Computed values

We ran ωB97M-V/SMD//B3LYP-D4 with no outer waters on [Si(C6H4O2)(OH)3]- (solvent: water) (trigonal bipyramidal, singlet, ligand bound by 2 phenolic O; ligand, in any protonation state: catecholate) and found that its HOMO energy is -7.741 eV, its LUMO energy (may be a diffuse state) is 0.821 eV, its continuum solvation energy is -249.6 kJ/mol and its dipole moment (about the center of mass) is 8.33 D. When the reaction SiH2Cl2(g) → SiH2Cl* + Cl* (dissociative adsorption) at the two atoms of one dimer (bare Si and bare Si) on Si(001)-2×1 with H background coverage around the reaction site and one Ge surface atom at the nearest like site not bonded to that site (slab model with a 2.36 nm² lateral cell) is calculated with RPBE//r²SCAN+rVV10 (remark: r2SCAN+rVV10 missed its lab check on barriers), the activation barrier (from the adsorbed state) is 0.07 eV, the transition-state energy (relative to the separated reactants) is 0.19 eV, the reverse barrier is 1.81 eV and the overall barrier (largest rise from any state to a later one) is 0.19 eV.